{"formula": "bare Mo(110)", "case": "reaction Mo(CO)6 → Mo(CO)6* (between the inhibitors) at a full inhibitor layer of butylamine (bound by BuNH2 → C4H10N* + ½ H2; 5.9 per nm²), less one molecule per cell,, 1.54 nm² cell, gas at 10 Pa", "xc": "transition-state theory on r²SCAN+rVV10", "remark": "not checked against measurements; from a constrained structure, not a true saddle; its electronic state is in doubt; the top may be a constrained point on the way into the layer; with estimated vibrations", "Arrhenius activation energy of the reaction from the adsorbed state (250 °C) [eV]": 1.41, "log10 of the prefactor of the reaction from the adsorbed state in s⁻¹ (250 °C)": 9.4, "log10 of the rate constant of the reaction from the adsorbed state in s⁻¹ (250 °C)": -4.3}
{"formula": "tetragonal LuCu2Si2", "sg": "#139", "case": "crystal structure from r2SCAN", "xc": "PBEsol + Boltzmann transport with a constant mean free path", "remark": "not checked against measurements", "transverse orbital magnetoresistance Δρ/ρ (averaged over three axes, with field times mean free path at 100 T nm) [%]": 0.93, "transverse orbital magnetoresistance Δρ/ρ (averaged over three axes, with field times mean free path at 1000 T nm) [%]": 24, "longitudinal orbital magnetoresistance Δρ/ρ (averaged over three axes, with field times mean free path at 100 T nm) [%]": 0.64, "longitudinal orbital magnetoresistance Δρ/ρ (averaged over three axes, with field times mean free path at 1000 T nm) [%]": 15}
{"formula": "monoclinic HfO2", "sg": "P21/c", "case": "Sr on Hf's site next to interstitial H, charge -1, C1 symmetry, local vibrational mode: the highest of 2, mainly a stretch of O-H", "xc": "HSE06 at r²SCAN's lattice", "harmonic wavenumber [cm-1]": 3673}
{"formula": "gas-phase reaction Ga(NMe2) → GaH + MeN=CH2", "xc": "PBE0-D3(BJ)", "magnitude of the transition state's imaginary frequency [cm-1]": 116, "C-H distance in the transition state (breaking bond) [Å]": 2.376, "Ga-N distance in the transition state (breaking bond) [Å]": 2.322, "Ga-H distance in the transition state (forming bond) [Å]": 1.695}
{"formula": "zinc-blende GeSi", "case": "Ru replacing Si", "xc": "r²SCAN with HSE06 band edges", "remark": "less sure for a partly filled d or f shell; a charge may not be stable", "transition level above valence band (0/-1) [eV]": 1.04, "transition level below conduction band (0/-1) [eV]": 0.05}
{"formula": "F on O's site in amorphous In-Ga-Zn oxide (In:Ga:Zn = 5:1:6)", "case": "at an O site originally bonded to Zn at 1.90 Å, Zn at 1.93 Å, In at 2.09 Å, Fermi level at the conduction band minimum, against ½F2 and ½O2", "xc": "DD-PBE0", "remark": "a learned potential made the glass; not checked against measurements; one site in one model; the ion has left its site, so it's more like an interstitial near a neutral vacancy; includes a lasting rearrangement of the glass", "formation energy (charge -1) [eV]": 0.18}
{"formula": "α-cristobalite SiO2(101) slab with single (Q3) silanols at a coverage of 4.9 nm⁻²", "case": "C atom (in C3H7Cl2Si; bonded to 3 H and C) of the adsorbed product of the step O-H* + Si(nPr)Cl3 → O-Si(nPr)Cl2* + HCl, coverage 0.61 × 10¹⁴ cm⁻²", "xc": "PBEsol ΔSCF on r²SCAN+rVV10 geometries", "remark": "its lab check passed, but had no case like this; the product may have lower forms", "core-level C 1s binding energy (from the vacuum level of the adsorbate-free surface, calibrated to one measured line) [eV]": 290.14}
{"formula": "monoclinic Hf0.5Zr0.5O2 (P21/c) alloyed with Ge at 3.12% of the metal sites", "case": "0 GPa, Zr16Hf15GeO64 quasirandom supercell, single configuration", "xc": "PBEsol", "mean static permittivity (at fixed strain)": 19.5, "lowest principal static permittivity (at fixed strain)": 16.2, "middle principal static permittivity (at fixed strain)": 20.0, "highest principal static permittivity (at fixed strain)": 22.3}
{"formula": "gas-phase reaction Mg(dmp)2 → Mg(dmp) + dmp", "case": "dmp: 3-dimethylaminopropyl", "xc": "a collision-limit estimate on CCSD(T)//PBE0-D3(BJ)", "remark": "not checked against measurements", "log10 of an upper bound on the high-pressure rate constant in s⁻¹ (200 °C)": -14.9, "log10 of an upper bound on the high-pressure rate constant in s⁻¹ (300 °C)": -8.5, "log10 of an upper bound on the high-pressure rate constant in s⁻¹ (400 °C)": -4.0}
{"formula": "vapor-phase oxidative addition (OA) step Ru(CO)3 + H2 → RuH2(CO)3", "xc": "transition-state theory with Eckart tunneling on PW6B95-D3(BJ)//ωB97X-D3(BJ)", "remark": "the same calculation in ωB97M-V missed its lab check on rates; in ωB97M-V at 300 °C it's limited by collisions, so only an upper bound; overstated, as the saddle lies below the reactants; may be far slower at low pressure", "log10 of the rate constant in cm³ molecule⁻¹ s⁻¹ (100 °C, high-pressure limit)": -8.8, "log10 of the rate constant in cm³ molecule⁻¹ s⁻¹ (200 °C, high-pressure limit)": -8.8, "log10 of the rate constant in cm³ molecule⁻¹ s⁻¹ (300 °C, high-pressure limit)": -8.7, "log10 of the rate constant in cm³ molecule⁻¹ s⁻¹ (400 °C, high-pressure limit)": -8.7}
{"formula": "bare Ru(0001)", "case": "reaction NiCp2 → Ni(C5H5)* + C5H5* (NiCp2 = bis(cyclopentadienyl)nickel), 1.01 nm² cell, gas at 10 Pa", "xc": "transition-state theory on rev-vdW-DF2//r²SCAN+rVV10", "remark": "this method missed its lab check on sticking probabilities; a higher saddle may lie on the way; crowded by its periodic images; the adsorbed molecule has a nearly broken bond; the product can fall back, so it assumes a further step that takes 1 s; with estimated vibrations", "log10 of the net rate per site in s⁻¹, ignoring competing reactions (150 °C)": 3.6, "log10 of the net rate per site in s⁻¹, ignoring competing reactions (250 °C)": 2.8, "log10 of the net rate per site in s⁻¹, ignoring competing reactions (350 °C)": 2.2, "log10 of the net rate per site in s⁻¹, ignoring competing reactions (450 °C)": 1.7}
{"formula": "WSi2(s) formation via WBr5(g) + 13/4 SiH2Cl2(g) → WSi2(s) + 5/4 SiBr4(g) + 13/2 HCl(g)", "xc": "ωB97M-V with measured sublimation enthalpies and rev-vdW-DF2's formation energy of the solid", "remark": "this method missed its lab check", "reaction enthalpy at 298 K [eV]": 0.05}